Computed values

According to PBEsol + Boltzmann transport with a constant mean free path, TiP (space group P6_3/mmc, no. 194) (DFT-r2SCAN optimised crystal structure) (remark: not checked against measurements) has a transverse orbital magnetoresistance Δρ/ρ at Bλ = 100 T nm (averaged over three axes) of 2.4 %, a transverse orbital magnetoresistance Δρ/ρ at Bλ = 1000 T nm (averaged over three axes) of 57 %, a relative resistivity change from orbital motion in a longitudinal magnetic field, averaged over three axes at Bℓ = 100 T nm of 1.4 % and a relative resistivity change from orbital motion in a longitudinal magnetic field, averaged over three axes at Bℓ = 1000 T nm of 21 %.

According to RPBE + transition-state theory with r2SCAN vibrations, YSi (space group Cmcm, no. 63) (stoichiometric compound) (remark: the same calculation in r2SCAN missed its lab check on diffusion in compounds; a lower path may exist) has a local Arrhenius slope at 300 °C, as an activation energy, of the net-transport (not tracer) diffusivity of Si in the a direction of 4.15 eV, a base-10 logarithm of the net-transport diffusion coefficient of silicon along [100], as distinct from its tracer value, in cm²/s at 100 °C of -56.0, a base-10 logarithm of the net-transport diffusion coefficient of silicon along [100], as distinct from its tracer value, in cm²/s at 300 °C of -36.4 and a base-10 logarithm of the net-transport diffusion coefficient of silicon along [100], as distinct from its tracer value, in cm²/s at 400 °C of -31.0.

According to optB88-vdW//rev-vdW-DF2, the reaction COOH* → CO* + OH* on Mo(111) (remark: not checked against measurements) has an energy of reaction with all species adsorbed separately of -1.01 eV.

According to DFT (LDA), Al-doped polar orthorhombic (Pca2_1) Hf0.5Zr0.5O2 with Al on 6.25% of cation sites, compensating vacancies on 1.56% and uncompensated vacancies on 3.12% of the O sites (zero stress, single Hf15Zr15Al2O61 SQS, single domain, axis 1 ∥ long axis, axis 3 ∥ P (fluorite reference)) (remark: not checked against measurements) has an elastic constant C11 of 383 GPa, an elastic constant C22 of 386 GPa, an elastic constant C33 of 372 GPa, an elastic constant C23 of 135 GPa, an elastic constant C13 of 127 GPa and an elastic constant C12 of 157 GPa.

According to DFT (r2SCAN), the Ca_Si defect in alpha-Si3N4 (at the 6c position, 4 × N at ⟨d⟩ = 1.74 Å) (remark: this charge state isn't settled) has a Ca–N nearest-neighbour bond length for charge +4 of 2.37 Å, a calcium displacement from the lattice site in the +4 charge state of 2.11 Å, a Ca–N nearest-neighbour bond length for charge +2 of 2.27 Å, a calcium displacement from the lattice site in the +2 charge state of 2.17 Å, a Ca–N nearest-neighbour bond length for charge -1 of 2.27 Å and a calcium displacement from the lattice site in the -1 charge state of 2.04 Å.

According to r2SCAN+rVV10 on rev-vdW-DF2 geometries, an ordered monolayer of the carboxylic acid C7H6O2 (R-COOH → RCOO* + H*, R = phenyl, H* on a surface anion) on bare monoclinic HfO2(001) (3.79 molecules per nm², 2 per cell) (remark: this kind of calculation missed its lab check; such changes were mostly too negative; includes a rearrangement of the surface) has a ΔΦ (vacuum level shift, no band bending) of -2.33 eV.

According to hybrid DFT (HSE06), the Mn_Ga defect in GaN (spin-polarized, total moment 2 μB at charge state +2 and 3 μB at charge state +1) (remark: from an extrapolated curve; such barriers missed their lab check, and real ones can be far lower) has a classical electron-capture energy barrier from the crossing of the configuration-coordinate curves, initial charge +2 of 1.33 eV.

According to r2SCAN+rVV10//rev-vdW-DF2, the step Al(acac)I_ads → Al(acac)_ads + I_ads on the Al/Ir-terminated IrAl(110) slab (acac: acetylacetonate) (remark: this method puts whole depositions too far uphill) has an energy of reaction with all species adsorbed separately of -0.33 eV.

At the HSE06 on r2SCAN geometries level, a Ga atom (bonded to 4 O; 3.39 Å from the defect) at interstitial H (charge -1; as H on metal; nearest metals Zn at 1.6 Å, Ga at 1.8 Å, Ga at 2.7 Å, Ga at 3.4 Å and Ga at 3.4 Å) in amorphous InGaZnO_x (In/Ga/Zn molar ratio 1/4/1) (remark: such values missed their lab check; a learned potential made the glass; usually not the lowest form at this charge) shows a ⁷¹Ga C_Q of 11.7 MHz.

According to r2SCAN + T-matrix and Boltzmann transport, the Se_As defect in InAs (1E20 defects/cc, defect charge +1, free-carrier scattering off) (remark: this method missed its lab check on dopants that give free carriers; the defect's scattering is probably a little low; the host's gap nearly or wholly closes in this functional) has a mean phonon-defect scattering rate at 0.5 THz (force-constant perturbation only) of 0.0072 ns⁻¹, a mean phonon-defect scattering rate at 1 THz (force-constant perturbation only) of 0.47 ns⁻¹, a mean phonon-defect scattering rate at 1.5 THz (force-constant perturbation only) of 8.0 ns⁻¹ and a mean phonon-defect scattering rate at 2 THz (force-constant perturbation only) of 5.2 ns⁻¹.

According to optB88-vdW//rev-vdW-DF2, CH2C(O)CHCHC(CC)CC(ads) → CH2C(O)CHCC(CC)CC(ads) + H(ads) on the Ru(10-11) surface (remark: the same calculation in rev-vdW-DF2 missed its lab check) has an activation barrier relative to the adsorbed reactant of 0.94 eV.

At the hybrid DFT (HSE06) level, the Mg_Al defect in α-Al2O3 (space group R-3c, no. 167) (charge +1, spin 1, about C1 symmetry, nucleus: O with 3 Al at 1.86 to 2.04 Å, 6.18 Å from the atom with the most spin) shows an integrated p spin density inside the atomic PAW sphere of 0.551 electrons.